Computed values

Calculations on wurtzite Al0.67Sc0.33N doped with 16.7% Y on the cation sites ((0001) film with εxx = εyy = +3% in the film plane, one Al24Sc16Y8N48 SQS supercell, all dipoles reversed together via the layered hexagonal structure) with r²SCAN+rVV10 yield a transition-state cell volume normalized per cation site of 24.05 Å³, a c/a ratio in the transition-state geometry of 1.288 and a computed energy gap (at the transition state) of 1.37 eV.

Calculations on barium-doped Hf0.5Zr0.5O2 in the polar Pca2_1 phase, Ba on 3.12% of cation sites with compensating V_O on 1.56% of O sites ((111)-oriented film at -2% biaxial strain, single Zr16Hf15BaO63 special quasirandom structure, lowest unconstrained polarization-switching path found for 32 formula units) with r²SCAN+rVV10 yield a transition-state cell volume normalized per cation site of 33.31 Å³ and a computed energy gap (at the transition state) of 4.34 eV.

Calculations on layered hexagonal (held flat) AlN with Si on 6.25% of the cation sites and compensating vacancies on 2.08% of the cation sites (clamped to the wurtzite phase's (0001) plane at +2% biaxial strain, one quasi-random Al44Si3N48 cell) with r²SCAN+rVV10 yield a volume per cation of 18.57 Å³, an axial ratio c/a of 1.364 and a mean in-plane stress (tensile positive) of -18.8 GPa.